Calculated properties

| formula | system | method | remark | activation energy for migration of interstitial C along [-101] [eV] | activation energy for migration of interstitial C along [1-21] [eV] |
|---|---|---|---|---|---|
| C diffusion along the Rh(111)/N-terminated WC-type TaN(0001) coincidence interface | commensurate 16:13 interface supercell, rotated 13.9°, TaN strained 1.5%/1.5% | r2SCAN meta-GGA | this method missed its lab check; an idealized interface | 1.24 | 1.24 |